| crystal | system | functional | remark | result |
|---|---|---|---|---|
| Ir_3 on clean Ge(100)-p(2×2) with buckled dimers | best structure found, including reacted configurations | DFT-PBEsol | the same calculation in r2SCAN+rVV10 missed its lab check; may include a change of the surface itself; an atom lies within the surface; the lowest form lies wholly beneath the top layer; it reacts with the surface, and a lower structure may well be missing | per-atom dissociation energy of the supported cluster into isolated adatoms 0.35 eV; formation energy per atom with respect to bulk metal 0.14 eV |
| Nb_2 cluster on the clean TiC(100) surface | most favorable adsorption geometry found, cluster unreacted with the surface | RPBE | the same calculation in r2SCAN+rVV10 missed its lab check | per-atom dissociation energy of the supported cluster into isolated adatoms 0.44 eV; energy to remove one atom from the cluster as an isolated adatom 0.89 eV; formation energy per atom with respect to bulk metal 1.67 eV; E_b/n relative to isolated gas-phase atoms (positive = bound) 4.71 eV |
| cluster of 3 tungsten atoms on a (0001)-oriented 4H-SiC substrate passivated with one H per uppermost Si atom | best structure found, including reacted configurations | DFT-PBEsol | the same calculation in r2SCAN+rVV10 missed its lab check; it reacts with the surface, and a lower structure may well be missing | per-atom dissociation energy of the supported cluster into isolated adatoms 1.75 eV |
| a 5-atom W cluster on bare monoclinic WO3(001) | lowest form found, unreacted with the surface | DFT-PBEsol | the same calculation in r2SCAN+rVV10 missed its lab check; may include a change of the surface itself; an atom lies within the surface; includes the cost of raising sunken adatoms to the surface; rests on an intact structure that is metastable against reacting with the surface | per-atom dissociation energy of the supported cluster into isolated adatoms -0.47 eV; energy to remove one atom from the cluster as an isolated adatom -0.29 eV |
| Zn3 cluster adsorbed on monolayer MoS2 | most favorable adsorption geometry found, cluster unreacted with the surface | rev-vdW-DF2 | the same calculation in r2SCAN+rVV10 missed its lab check | per-atom dissociation energy of the supported cluster into isolated adatoms 0.14 eV; energy to remove one atom from the cluster as an isolated adatom 0.32 eV; formation energy per atom with respect to bulk metal 0.80 eV; E_b/n relative to isolated gas-phase atoms (positive = bound) 0.30 eV |
| supported Mg_5 cluster on 1L HfS2 (1T polytype) | most favorable adsorption geometry found, cluster unreacted with the surface | DFT-PBEsol | the same calculation in r2SCAN+rVV10 missed its lab check | per-atom dissociation energy of the supported cluster into isolated adatoms -0.23 eV; energy to remove one atom from the cluster as an isolated adatom 0.05 eV; formation energy per atom with respect to bulk metal 0.19 eV; E_b/n relative to isolated gas-phase atoms (positive = bound) 1.52 eV; fragmentation energy, N → 3 + 2 atoms, both fragments adsorbed 0.08 eV |
| 6-atom palladium cluster on the (111) surface of platinum | most favorable adsorption geometry found, cluster unreacted with the surface | r²SCAN+rVV10 | this method missed its lab check; the program warned about an electronic state | per-atom dissociation energy of the supported cluster into isolated adatoms 0.27 eV; energy to remove one atom from the cluster as an isolated adatom 0.43 eV; E_b/n relative to isolated gas-phase atoms (positive = bound) 4.04 eV; fragmentation energy, N → 4 + 2 atoms, both fragments adsorbed 0.68 eV; fragmentation energy, N → 3 + 3 atoms, both fragments adsorbed 0.68 eV |
| supported Sb_2 cluster on bare c-TaN(100) with a distorted substrate | most favorable adsorption geometry found, cluster unreacted with the surface | r²SCAN+rVV10 | this method missed its lab check; the slab's magnetism may be an artefact; a soft, vacancy-free slab, unlike the real crystal | per-atom dissociation energy of the supported cluster into isolated adatoms 0.31 eV; energy to remove one atom from the cluster as an isolated adatom 0.62 eV |
| a 6-atom Ag cluster on bare RuAl(110) | lowest form found, unreacted with the surface | DFT-PBEsol | the same calculation in r2SCAN+rVV10 missed its lab check; a larger cell may hold a lower, longer shape | per-atom dissociation energy of the supported cluster into isolated adatoms 0.31 eV; energy to remove one atom from the cluster as an isolated adatom 0.47 eV; formation energy per atom with respect to bulk metal -0.01 eV; E_b/n relative to isolated gas-phase atoms (positive = bound) 3.10 eV; fragmentation energy, N → 4 + 2 atoms, both fragments adsorbed 0.64 eV; fragmentation energy, N → 3 + 3 atoms, both fragments adsorbed 0.79 eV |
| cluster of 3 Nb atoms on Si(111) terminated by a single H on each top Si atom | best structure found, including reacted configurations | rev-vdW-DF2 | the same calculation in r2SCAN+rVV10 missed its lab check; it reacts with the surface, and a lower structure may well be missing | per-atom dissociation energy of the supported cluster into isolated adatoms 1.41 eV |
| Mo_6/m-HfO2(-111) with 2.3 terminal OH/nm² and 2.3 bridging OH/nm² | most favorable adsorption geometry found, cluster unreacted with the surface | DFT-PBEsol | the same calculation in r2SCAN+rVV10 missed its lab check; the intact adatom is only metastable; rests on an intact structure that is metastable against reacting with the surface; a cluster reacted with the surface in this method; the flat form isn't level | per-atom dissociation energy of the supported cluster into isolated adatoms 2.70 eV; energy to remove one atom from the cluster as an isolated adatom 3.88 eV |
| Fe_2 cluster on the clean RuO2(110) surface | most favorable adsorption geometry found, cluster unreacted with the surface | DFT-PBEsol | the same calculation in r2SCAN+rVV10 missed its lab check; the slab's magnetism may be an artefact | per-atom dissociation energy of the supported cluster into isolated adatoms 0.24 eV; energy to remove one atom from the cluster as an isolated adatom 0.48 eV; formation energy per atom with respect to bulk metal 1.12 eV; E_b/n relative to isolated gas-phase atoms (positive = bound) 4.54 eV |
| Co_4/TiO2(110) (rutile, clean surface) | most favorable adsorption geometry found, cluster unreacted with the surface | HSE06+D3(BJ)//r²SCAN+rVV10 | the same calculation in r2SCAN+rVV10 missed its lab check; an atom lies within the surface; includes the cost of raising sunken adatoms to the surface; another search's cluster is lower in this method; the program warned about an electronic state; depends on the slab's thickness | per-atom dissociation energy of the supported cluster into isolated adatoms 0.20 eV |
| Mn_4 cluster on the clean GaN(10-10) surface | most favorable adsorption geometry found, cluster unreacted with the surface | HSE06+D3(BJ)//r²SCAN+rVV10 | the same calculation in r2SCAN+rVV10 missed its lab check; the intact adatom is only metastable; a much lower form may have been missed; the flat form isn't level | per-atom dissociation energy of the supported cluster into isolated adatoms 0.18 eV |
| In_3 cluster on α-cristobalite SiO2(101) (2.4 OSiMe3/nm², 2.4 OH/nm²) | most favorable adsorption geometry found, cluster unreacted with the surface | DFT-PBEsol | the same calculation in r2SCAN+rVV10 missed its lab check; an atom lies within the surface; may include a change of the surface itself | per-atom dissociation energy of the supported cluster into isolated adatoms 0.67 eV; energy to remove one atom from the cluster as an isolated adatom 1.28 eV |
| supported Mn_2 cluster on Mo(110) with a half-monolayer (2×1) adlayer of O in 3-fold hollows | best structure found, including reacted configurations | RPBE | the same calculation in r2SCAN+rVV10 missed its lab check; it reacts with the surface, and a lower structure may well be missing | per-atom dissociation energy of the supported cluster into isolated adatoms 0.27 eV; E_b/n relative to isolated gas-phase atoms (positive = bound) 2.32 eV |
| a 3-atom Nb cluster on graphene | lowest form found, unreacted with the surface | r²SCAN+rVV10 | this method missed its lab check | per-atom dissociation energy of the supported cluster into isolated adatoms 2.18 eV; energy to remove one atom from the cluster as an isolated adatom 4.07 eV; formation energy per atom with respect to bulk metal 3.28 eV; E_b/n relative to isolated gas-phase atoms (positive = bound) 3.48 eV |
| a 5-atom Bi cluster on monolayer MoSe2 | lowest form found, unreacted with the surface | DFT-PBEsol | the same calculation in r2SCAN+rVV10 missed its lab check | per-atom dissociation energy of the supported cluster into isolated adatoms 2.02 eV; energy to remove one atom from the cluster as an isolated adatom 1.54 eV; E_b/n relative to isolated gas-phase atoms (positive = bound) 2.37 eV; fragmentation energy, N → 3 + 2 atoms, both fragments adsorbed 2.44 eV |
| Nb4 cluster adsorbed on monolayer WS2 | most favorable adsorption geometry found, cluster unreacted with the surface | rev-vdW-DF2 | the same calculation in r2SCAN+rVV10 missed its lab check; the intact adatom is only metastable | per-atom dissociation energy of the supported cluster into isolated adatoms 2.27 eV; energy to remove one atom from the cluster as an isolated adatom 3.01 eV |
| Nb_4 cluster on the clean NiAl(110) surface | most favorable adsorption geometry found, cluster unreacted with the surface | RPBE | the same calculation in r2SCAN+rVV10 missed its lab check | per-atom dissociation energy of the supported cluster into isolated adatoms 1.26 eV; energy to remove one atom from the cluster as an isolated adatom 1.93 eV; formation energy per atom with respect to bulk metal 1.20 eV; E_b/n relative to isolated gas-phase atoms (positive = bound) 5.18 eV; fragmentation energy, N → 2 + 2 atoms, both fragments adsorbed 2.29 eV |
| Sn_4 cluster on TiN(111) with F at 100% of the next-layer N sites | most favorable adsorption geometry found, cluster unreacted with the surface | DFT-PBEsol | the same calculation in r2SCAN+rVV10 missed its lab check; rests on an intact structure that is metastable against reacting with the surface; an idealized termination | per-atom dissociation energy of the supported cluster into isolated adatoms 2.24 eV; energy to remove one atom from the cluster as an isolated adatom 3.61 eV |
| a 2-atom Mn cluster on bare InP(110) | lowest form found, unreacted with the surface | r²SCAN+rVV10 | this method missed its lab check; an atom lies within the surface; the intact adatom is only metastable; a much lower form may have been missed; rests on an intact structure that is metastable against reacting with the surface; the heaped form may be barely stable, or a saddle | per-atom dissociation energy of the supported cluster into isolated adatoms 0.10 eV; energy to remove one atom from the cluster as an isolated adatom 0.20 eV |
| supported cluster of 2 zinc atoms on bare β-Si3N4(0001) | most favorable adsorption geometry found, cluster unreacted with the surface | rev-vdW-DF2 | the same calculation in r2SCAN+rVV10 missed its lab check; the intact adatom is only metastable; the surface is metastable, as it has a lower form; the flat form isn't level | per-atom dissociation energy of the supported cluster into isolated adatoms -0.20 eV; energy to remove one atom from the cluster as an isolated adatom -0.41 eV |
| cluster of 2 Zn atoms on adsorbate-free tetragonal W2N(001) isostructural with β-Mo2N | most favorable adsorption geometry found, cluster unreacted with the surface | RPBE | the same calculation in r2SCAN+rVV10 missed its lab check; the surface is metastable, as it has a lower form | per-atom dissociation energy of the supported cluster into isolated adatoms -0.22 eV; energy to remove one atom from the cluster as an isolated adatom -0.44 eV; formation energy per atom with respect to bulk metal -0.12 eV; E_b/n relative to isolated gas-phase atoms (positive = bound) 0.86 eV |
| Mg_5 cluster on hydroxylated α-Al2O3(0001) with 15.3 bridging OH groups per nm² | most favorable adsorption geometry found, cluster unreacted with the surface | DFT-PBEsol | the same calculation in r2SCAN+rVV10 missed its lab check | per-atom dissociation energy of the supported cluster into isolated adatoms 0.44 eV; formation energy per atom with respect to bulk metal 0.86 eV; E_b/n relative to isolated gas-phase atoms (positive = bound) 0.85 eV; fragmentation energy, N → 3 + 2 atoms, both fragments adsorbed 1.18 eV |
| 3-atom tin cluster on the (111) surface of rhodium | most favorable adsorption geometry found, cluster unreacted with the surface | RPBE | the same calculation in r2SCAN+rVV10 missed its lab check | per-atom dissociation energy of the supported cluster into isolated adatoms 0.04 eV; energy to remove one atom from the cluster as an isolated adatom 0.05 eV; E_b/n relative to isolated gas-phase atoms (positive = bound) 4.12 eV |
| a 6-atom Ni cluster on monolayer MoTe2 | lowest form found, unreacted with the surface | rev-vdW-DF2 | the same calculation in r2SCAN+rVV10 missed its lab check; an atom lies within the surface; includes the cost of raising sunken adatoms to the surface; rests on an intact structure that is metastable against reacting with the surface | per-atom dissociation energy of the supported cluster into isolated adatoms -0.57 eV; energy to remove one atom from the cluster as an isolated adatom -0.17 eV |
| 3-atom niobium cluster on the (110) surface of tantalum | most favorable adsorption geometry found, cluster unreacted with the surface | r²SCAN+rVV10 | this method missed its lab check | per-atom dissociation energy of the supported cluster into isolated adatoms 0.42 eV; energy to remove one atom from the cluster as an isolated adatom 0.70 eV; formation energy per atom with respect to bulk metal 0.53 eV; E_b/n relative to isolated gas-phase atoms (positive = bound) 6.23 eV |